When trigonal CsRbCd2Sb2 in P-3m1 is calculated with r²SCAN+rVV10, the mean Bader atomic volume of cesium is 41.6 Å3, the mean Bader atomic volume of rubidium is 30.2 Å3, the mean Bader atomic volume of cadmium is 30.2 Å3 and the mean Bader atomic volume of antimony is 47.8 Å3.

When monoclinic Th3Sb2N2 in C2/m is calculated with r2SCAN, the mean Bader atomic volume of thorium is 22.1 Å3, the mean Bader atomic volume of antimony is 39.1 Å3 and the mean Bader atomic volume of nitrogen is 14.8 Å3.